Computed values

Compound	Functional	Result
face-centered cubic Ag(111)/rhombohedral Ba3Nb2O8(0001), lattice match 2	r²SCAN+rVV10	shortest interfacial contact distance 2.81 Å; interface dipole (ID) 2.15 eV
body-centered cubic Li(110)/monoclinic PbTi3O7(001)	r²SCAN+rVV10	shortest interfacial contact distance 1.76 Å; interface dipole (ID) -0.331 eV
B2 PrCd(100)/tetragonal Ag2BaGeS4(110)	r²SCAN+rVV10	shortest interfacial contact distance 2.66 Å; interface dipole (ID) -0.950 eV
rhombohedral CaSnF6(01-12)/6H SiC(0001)B	r²SCAN+rVV10	shortest interfacial contact distance 1.81 Å
cubic FeRh(100)/6H SiC(10-10)	r²SCAN+rVV10	shortest interfacial contact distance 1.96 Å; interface dipole (ID) -0.965 eV
Fm-3m Al(110) on C2/m BiS2(110)	r²SCAN+rVV10	shortest interfacial contact distance 2.24 Å; interface dipole (ID) -0.177 eV
cubic TiC(100)/cubic AlSb(100)	r²SCAN+rVV10	shortest interfacial contact distance 1.95 Å; interface dipole (ID) -0.449 eV
face-centered cubic Pt(100)/cubic SrTiO3(100)	r²SCAN+rVV10	shortest interfacial contact distance 2.14 Å; interface dipole (ID) 1.41 eV